Simulation summary

baddeleyite-type hafnium(IV) oxide, substitutional P on the O site (PO), charge +2, spin 1/2, on the O site with 3 Hf at a mean 2.08 Å, about C1 symmetry, nucleus: O with 4 Hf at 2.04 to 2.27 Å, 2.55 Å from the atom with the most spin / r2SCAN on HSE06 geometries (remark: this charge is never the stable one) / ¹⁷O CQ -1.34 MHz / integrated spin magnetization in the atom's Voronoi volume 0.024 electrons
low quartz (silicon(IV) oxide), silicon–oxygen divacancy (VSi–VO), charge +1, spin 1/2, about C1 symmetry, nucleus: O with 2 Si at 1.59 to 1.64 Å, 3.52 Å from the atom with the most spin / r2SCAN on HSE06 geometries (remark: this charge is never the stable one) / ¹⁷O CQ -4.93 MHz / integrated spin magnetization in the atom's Voronoi volume 0.047 electrons